Computed values

Task: estimate the PBEsol on HSE06 geometries result for substitutional Li in carbon in Fd-3m, #227 (charge +1, spin 1, about C3v symmetry, nucleus: C with 4 C at 1.54 to 1.57 Å, 4.45 Å from the atom with the most spin, mean of 3 alike) (remark: may be spin-contaminated).
Answer: carbon-13 contact hyperfine coupling -2.41 MHz, b(¹³C) (where A∥ = a + 2b) -0.63 MHz and Voronoi atomic spin population ρ -0.009 electrons

Q: What does DD-PBE0 on HSE06 geometries give for a Mg–Cl defect pair (Mg_Si–Cl_C) in 4H-carborundum (4H polytype, charge 0, spin 1/2, on the hexagonal site of C and the quasi-cubic site of Si, about C1 symmetry, nucleus: C with 4 Si at 1.85 to 1.90 Å, 4.36 Å from the atom with the most spin)?
A: The carbon-13 contact hyperfine coupling is 28.2 MHz, the b(¹³C) (where A∥ = a + 2b) is 1.03 MHz and the Voronoi atomic spin population ρ is 0.013 electrons.